Simulation summary

Task: estimate the r2SCAN result for Y6C2AsSe3 in C2/m.
Answer: perceptual lightness L* 62, redness (a*) -2, b* (CIELAB color) 3 and CIELAB chroma C* 3